{"compound": "monoclinic TbZrO₃Cl", "space_group": "C2/m", "method": "DFT-r2SCAN", "mass per unit volume [g/cm3]": 5.56, "energy above the convex hull of competing phases [meV atom⁻¹]": 28}
{"compound": "orthorhombic Ca₃AlSb₃", "space_group": "Pnma", "method": "DFT-r2SCAN", "mass per unit volume [g/cm3]": 4.09, "energy above the convex hull of competing phases [meV atom⁻¹]": -16, "crystal binding energy relative to isolated atoms [eV/atom]": 3.52, "experiment": "density 4.14 g/cm³ (theoretical density from unit cell)"}
{"compound": "monoclinic Al₂Se₃", "space_group": "Cc", "method": "DFT-r2SCAN", "mass per unit volume [g/cm3]": 3.81, "energy above the convex hull of competing phases [meV atom⁻¹]": -44, "crystal binding energy relative to isolated atoms [eV/atom]": 3.96, "experiment": "density 3.91 g/cm³ (monoclinic); Al2Se3 (phase not stated): cohesive energy 3.93 eV per atom (heats of formation)"}
{"compound": "trigonal MgZn₂As₂", "space_group": "P-3m1", "method": "r2SCAN+rVV10", "mass per unit volume [g/cm3]": 5.41, "energy above the convex hull of competing phases [meV atom⁻¹]": -28, "crystal binding energy relative to isolated atoms [eV/atom]": 2.69}
{"compound": "tetragonal CdGeN₂", "space_group": "I-42d", "method": "DFT-r2SCAN", "mass per unit volume [g/cm3]": 6.78, "energy above the convex hull of competing phases [meV atom⁻¹]": 10, "crystal binding energy relative to isolated atoms [eV/atom]": 3.73}
{"compound": "orthorhombic Sr₂Pd₃P₃", "space_group": "Immm", "method": "DFT-r2SCAN", "mass per unit volume [g/cm3]": 6.37, "energy above the convex hull of competing phases [meV atom⁻¹]": -4, "crystal binding energy relative to isolated atoms [eV/atom]": 4.26, "DOS(EF) [per eV per atom]": 0.26}
{"compound": "NdGaSb2", "space_group": "I-42d", "method": "DFT-r2SCAN", "mass per unit volume [g/cm3]": 7.08, "energy above the convex hull of competing phases [meV atom⁻¹]": 73, "DOS(EF) [per eV per atom]": 0.23, "experiment": "NdGaSb2 (tetragonal, I41/amd): density 7.209 g/cm³ (single crystal, calculated from X-ray cell)"}
{"compound": "ScZn15Ge16P32", "space_group": "I-4", "method": "DFT-r2SCAN", "mass per unit volume [g/cm3]": 4.10, "energy above the convex hull of competing phases [meV atom⁻¹]": 37, "crystal binding energy relative to isolated atoms [eV/atom]": 3.36}
{"compound": "orthorhombic ordered Hf₀.₅Ti₀.₅O₂", "space_group": "P2₁2₁2", "method": "DFT-r2SCAN", "mass per unit volume [g/cm3]": 7.15, "energy above the convex hull of competing phases [meV atom⁻¹]": 44, "crystal binding energy relative to isolated atoms [eV/atom]": 7.25, "experiment": "Hf0.5Ti0.5O2 (Pbcn): density 7.21 g/cm³"}
{"compound": "orthorhombic YCo₂In", "space_group": "Pmma", "method": "DFT-r2SCAN", "mass per unit volume [g/cm3]": 7.35, "energy above the convex hull of competing phases [meV atom⁻¹]": 23, "crystal binding energy relative to isolated atoms [eV/atom]": 4.29, "DOS(EF) [per eV per atom]": 0.56}
{"compound": "MgCd7Te8", "space_group": "F-43m", "method": "r2SCAN+rVV10", "mass per unit volume [g/cm3]": 5.52, "energy above the convex hull of competing phases [meV atom⁻¹]": 1, "crystal binding energy relative to isolated atoms [eV/atom]": 2.53}
{"compound": "trigonal As₂Se", "space_group": "P-3m1", "method": "r2SCAN+D4", "mass per unit volume [g/cm3]": 5.51, "energy above the convex hull of competing phases [meV atom⁻¹]": 30, "DOS(EF) [per eV per atom]": 0.07}
{"compound": "monoclinic Li₃LuBr₆", "space_group": "C2", "method": "DFT-r2SCAN", "mass per unit volume [g/cm3]": 4.30, "energy above the convex hull of competing phases [meV atom⁻¹]": 6, "crystal binding energy relative to isolated atoms [eV/atom]": 3.58}
{"compound": "orthorhombic Ca₅Ge₂As₆", "space_group": "Pbam", "method": "DFT-r2SCAN", "mass per unit volume [g/cm3]": 4.18, "energy above the convex hull of competing phases [meV atom⁻¹]": 25, "crystal binding energy relative to isolated atoms [eV/atom]": 3.74}
{"compound": "monoclinic Ag₇Al₃", "space_group": "C2/m", "method": "DFT-r2SCAN", "mass per unit volume [g/cm3]": 8.40, "energy above the convex hull of competing phases [meV atom⁻¹]": 28, "crystal binding energy relative to isolated atoms [eV/atom]": 3.12, "DOS(EF) [per eV per atom]": 0.26}
{"compound": "spinel CdRh₂O₄", "method": "DFT-r2SCAN", "mass per unit volume [g/cm3]": 7.46, "energy above the convex hull of competing phases [meV atom⁻¹]": -52, "crystal binding energy relative to isolated atoms [eV/atom]": 4.38}
{"compound": "beta-BaMo₂TeO₉", "method": "r2SCAN+rVV10", "mass per unit volume [g/cm3]": 5.55, "energy above the convex hull of competing phases [meV atom⁻¹]": -9, "crystal binding energy relative to isolated atoms [eV/atom]": 5.44}
{"compound": "triclinic BaBr₄", "space_group": "P-1", "method": "r2SCAN+rVV10", "mass per unit volume [g/cm3]": 4.62, "energy above the convex hull of competing phases [meV atom⁻¹]": 25, "crystal binding energy relative to isolated atoms [eV/atom]": 3.14}
{"compound": "rhombohedral ordered CaMg₀.₅Zn₁.₅", "space_group": "R-3m", "method": "r2SCAN+rVV10", "mass per unit volume [g/cm3]": 3.92, "energy above the convex hull of competing phases [meV atom⁻¹]": 52, "crystal binding energy relative to isolated atoms [eV/atom]": 2.09, "DOS(EF) [per eV per atom]": 0.57}
{"compound": "MoIr5", "space_group": "Cmmm", "method": "DFT-r2SCAN", "mass per unit volume [g/cm3]": 20.36, "energy above the convex hull of competing phases [meV atom⁻¹]": 17, "crystal binding energy relative to isolated atoms [eV/atom]": 7.10, "DOS(EF) [per eV per atom]": 0.66}
{"compound": "tetragonal HfRh₂Au", "space_group": "P4/mmm", "method": "DFT-r2SCAN", "mass per unit volume [g/cm3]": 15.29, "energy above the convex hull of competing phases [meV atom⁻¹]": -28, "crystal binding energy relative to isolated atoms [eV/atom]": 5.92, "DOS(EF) [per eV per atom]": 0.67}
{"compound": "monoclinic ordered KTe₀.₅Se₁.₅", "space_group": "P2₁/c", "method": "DFT-r2SCAN", "mass per unit volume [g/cm3]": 3.38, "energy above the convex hull of competing phases [meV atom⁻¹]": -13, "crystal binding energy relative to isolated atoms [eV/atom]": 2.77}
{"compound": "cubic Sc₁₆Cu₃₂Ga₁₅Sb", "space_group": "Im-3m", "system": "without spin polarization", "method": "DFT-r2SCAN", "mass per unit volume [g/cm3]": 7.01, "crystal binding energy relative to isolated atoms [eV/atom]": 4.06, "DOS(EF) [per eV per atom]": 0.326}
{"compound": "orthorhombic ZrMoAl", "space_group": "Amm2", "method": "DFT-r2SCAN", "mass per unit volume [g/cm3]": 6.63, "energy above the convex hull of competing phases [meV atom⁻¹]": 22, "crystal binding energy relative to isolated atoms [eV/atom]": 5.34, "DOS(EF) [per eV per atom]": 0.85}